According to r²SCAN, PtFeSr2O6 (#148) has a formation energy from the elements of -1.99 eV atom⁻¹.
According to MS-B86bl, SrCu (Pm-3m) has a formation energy from the elements of 0.13 eV atom⁻¹.
According to LAK, Mg2AsN3 (Cmc21) (remark: doubtful: it includes the strain energy of another functional's geometry) has a formation energy from the elements of -0.68 eV atom⁻¹.
According to r²SCAN, TcTlCsFCl5 (#105) has a formation energy from the elements of -1.45 eV atom⁻¹.
According to r²SCAN, FeCoMnNi (P2/m) (remark: not the ground state; doubtful: it includes the strain energy of another functional's geometry) has a formation energy from the elements of 0.11 eV atom⁻¹.
According to LDA, CsGaO2 (Fd-3m) (remark: doubtful: it includes the strain energy of another functional's geometry) has a formation energy from the elements of -2.07 eV atom⁻¹.
At the rev-vdW-DF2 level, TiS2Br2 (C2/m) shows a formation energy from the elements of -1.20 eV atom⁻¹.
At the LDA level, Ni12AlP3 (P4/mmm) (remark: doubtful: it includes the strain energy of another functional's geometry) shows a formation energy from the elements of -0.41 eV atom⁻¹.
At the AM05 level, Au4Cu5Ta (#12) (remark: doubtful: it includes the strain energy of another functional's geometry) shows a formation energy from the elements of 0.00 eV atom⁻¹.
At the PET-OMat-S (machine-learned potential) level, Fe5Si (P-62m) shows a formation energy from the elements of -0.11 eV atom⁻¹.
According to LDA, AlTi2O5 (#63) (remark: doubtful: it includes the strain energy of another functional's geometry) has a formation energy from the elements of -3.45 eV atom⁻¹.
At the PBEsol level, Bi3Mg4K (#166) shows a formation energy from the elements of -0.33 eV atom⁻¹.
At the HSE06 level, Cu21Ir2Ni (#10) shows a formation energy from the elements of 0.07 eV atom⁻¹.
According to r²SCAN, Ir4MnNb5 (#123) has a formation energy from the elements of -0.42 eV atom⁻¹.
At the LAK level, Co2Si (#194) (remark: doubtful: it includes the strain energy of another functional's geometry) shows a formation energy from the elements of 0.04 eV atom⁻¹. As measured, Co2Si (Pnma) has a formation enthalpy of -117.2 kJ/mol, or -0.4049 eV/atom (298 K).
At the LDA level, Pt3BaSi (#129) (remark: doubtful: it includes the strain energy of another functional's geometry) shows a formation energy from the elements of -0.75 eV atom⁻¹.